Calculated properties

Formula & Case & Method & Remark & Result \\
\hline
amorphous SrTiO3 & reaction Sr-O + NH3 → Sr-NH2 + H-O of one molecule with one Sr-O bond, mean over 3 typical bonds & r2SCAN on r2SCAN+rVV10 geometries & barely checked against measurements; a learned potential made the glass; probably about 0.2 eV too low, to judge by coupled cluster on molecules; the search is unsure in glasses with a metal; at some sites the attacked bond doesn't fully break & barrier height ΔE‡ relative to the infinitely separated molecule and glass 1.95 eV \\
β-phase Si3N4(0001) with surface group densities of 6.0 nm⁻² (NH2) and 6.0 nm⁻² (NH) & reaction N-SiH(NMe2)2* + NH2 → N-SiH(NH2)(NMe2)* + NMe2 (ligand's substitution by a radical; following N-H* + SiH(NMe2)3 → N-SiH(NMe2)2* + HNMe2; the grafted Si is bonded to one NH of the surface), 1.50 nm² surface cell & HSE06-D3(BJ)//r2SCAN+rVV10 with a CCSD(T) cluster correction & not checked against measurements; a barrierless path may exist & E_TS relative to separated reactants 0.17 eV; energy barrier of the reverse surface reaction, from adsorbed products 1.05 eV \\
a-Hf2Si2O5N2 & reaction Si-N + H2 → Si-H + H-N of one molecule with one Si-N bond, at one 1.68 Å bond picked for a low transition state, with the attacked Si bonded to 2 O and 2 N, and the leaving N to 2 Si and 1 Hf at angles of 121° and 128° to the bond & rev-vdW-DF2 on r2SCAN+rVV10 geometries & barely checked against measurements; a learned potential made the glass; other bonds change too; probably about 0.2 eV too low, to judge by coupled cluster on molecules; the search is unsure in glasses with a metal; the attacked bond doesn't fully break & barrier height ΔE‡ relative to the infinitely separated molecule and glass 1.53 eV \\